ZnCuO2 (P4/mmm) by PBEsol => density of states at the Fermi level 0.357 states/eV per atom, average Fermi velocity 4.735 10⁵ m/s
NbWAl (P-6m2) by PBE => density of states at the Fermi level 0.678 states/eV per atom, average Fermi velocity 4.387 10⁵ m/s
SrAu5 (P6/mmm) by PBE => density of states at the Fermi level 0.338 states/eV per atom
NiZnGa2 (P-3m1), under 2 GPa pressure by r2SCAN => density of states at the Fermi level 0.465 states/eV per atom, average Fermi velocity 8.565 10⁵ m/s